- chlorinated rutile TiO2(110), with 2.6 terminal Cl and 2.6 bridging Cl per nm², recoil ejection of TiCl from the surface, single 23.34 eV recoil event, entire TiCl fragment knocked perpendicularly away from the surface, initially held by 5 Ti–O bonds with its Ti atom 2.21 Å lower than the highest atom, lateral cell area 1.15 nm², 0 K: r2SCAN molecular dynamics kinetic energy of the TiCl along the normal (at 7.38 fs) 22.13 eV, kinetic energy of the TiCl along the normal (at 14.93 fs) 18.79 eV, kinetic energy of the TiCl along the normal (at 22.81 fs) 14.55 eV, kinetic energy of the TiCl along the normal (at 31.3 fs) 11.03 eV, kinetic energy of the TiCl along the normal (at 42.47 fs) 7.72 eV, kinetic energy of the TiCl along the normal (at 56.11 fs) 5.20 eV